With AM05, we obtain for tetragonal IrRbCsCl₄Br₂ [I4̄m2] (under biaxial strain of +2.4% in the (001) plane) a net moment of 0.11 μB per atom.